First-principles data

[MS0] Y3CuIn2Al3 (P-62m): density of states within about 0.2 eV of the Fermi energy = 0.446 states/eV per atom
[SevenNet-l3i5 (machine-learned potential)] YAgOS (R-3m) (remark: without LO-TO splitting): highest-frequency Γ mode without LO–TO splitting = 474 cm^-1
[r2SCAN] monoclinic Cu₂Ga₂SeS₃ (C2): ρ = 4.737 g/cm3, nearest-neighbor distance averaged over all atoms = 2.304 angstrom, lattice parameter a = 11.93 angstrom, b-axis lattice constant = 5.380 angstrom, cell parameter along the c axis = 5.400 angstrom, angle β between the conventional lattice vectors a and c = 116.7 °
[r2SCAN] tetragonal Y₃Au₂In (P4/mmm), (100)-plane biaxial strain: +2%, cell clamped out of plane: nearest-neighbor distance averaged over all atoms = 3.156 angstrom, shortest center-to-vertex distance in the Au coordination polyhedron = 3.106 angstrom, distance from gold to the furthest atom in its first coordination sphere = 3.179 angstrom
[r2SCAN] monoclinic Mg₄AsPN₆ (Cm): volume per atom = 11.4 Å^3/atom
[optPBE-vdW] tetragonal Li₃PSe₄ (I4̄2m): lowest optical phonon frequency at Γ (imaginary shown as negative) = 53.08 cm^-1
[r2SCAN] triclinic Ag₄Hg₂Si₂Te₅Se₃ (P1): bulk modulus = 31 GPa
[LDA] Ti3GeO8 (C222): E_mix (ref. TiO₂ and GeO₂, both I41/amd) = 8.386 meV per atom
[r2SCAN] CsNaPdH2 (I4mm) (remark: without LO-TO splitting): highest-frequency Γ mode without LO–TO splitting = 1754 cm^-1
[SG4] orthorhombic Ba₂Sc₂Ag₂Te₅Se (Amm2): formation energy = -1.19 eV/atom
[PET-MAD-S 1.6+D3(BJ) (machine-learned potential)] monoclinic Ra₄Sr₂Se₅S (C2/m): shear sound speed (polycrystalline) = 1.988 km s⁻¹, Debye temperature from elastic constants = 199.8 K
[TM] monoclinic K₃LuBr₆ (C2/m): volume per atom = 35.4 Å^3/atom
[PBEsol] orthorhombic GaAl₂As₃ (C222): longitudinal sound speed in the polycrystalline material = 5.442 km s⁻¹, shear sound speed (polycrystalline) = 3.096 km s⁻¹, Debye temperature from elastic constants = 361.4 K
[PBEsol] half-Heusler LiMgAs: theoretical band gap E_g = 1.25 eV
[vdW-DF3-opt1] tetragonal Y₄Au₃Zn (P4/mmm): density of states within about 0.2 eV of the Fermi energy = 0.641 states/eV per atom
[r2SCAN+D3(BJ)-ATM] Zr2HfN (P63/mmc): formation energy = -1.00 eV/atom
[r2SCAN] Zr3CuAu2Ga3Sn3 (P-1), -1% biaxial strain in the (010) plane: volume per atom = 18.6 Å^3/atom
[r2SCAN] Ba2TlVO6 (I4/m), on the lattice of Ba2TlNbO6 (remark: doubtful): theoretical band gap E_g = 1.15 eV
[PBEsol] trigonal PNO (P3₂): lowest optical phonon frequency at Γ (imaginary shown as negative) = 155.3 cm^-1, average lattice thermal conductivity at room temperature = 13.00 W m-1 K-1, κ_lat ⊥ c at room temperature = 9.621 W m-1 K-1, c-axis κ_lat at room temperature = 19.77 W m-1 K-1, mean κ_lat of the monoisotopic crystal at room temperature = 13.01 W m-1 K-1
[PET-OMat-S (machine-learned potential)] trigonal ZrTi₂Ni₃Si₃ (P3m1) (remark: without LO-TO splitting): highest-frequency Γ mode without LO–TO splitting = 351 cm^-1
[HSE06+BSE] tetragonal NaLiTe (P4₂/mmc): n_BSE(589 nm) = 2.636
[HSE12s] orthorhombic ordered Al₀.₅In₀.₅Sc (Pmmm): theoretical band gap E_g = 0.00 eV
[r2SCAN+SOC] tetragonal TiIrCo₂ (P4/mmm), lattice parameters set to TiIrPt₂ values (remark: doubtful): magnetization M = 0.73 μB/atom
[r2SCAN+D4] tetragonal Fr₂AgBiBr₂Cl₄ (I4/mmm): volume per atom = 33.2 Å^3/atom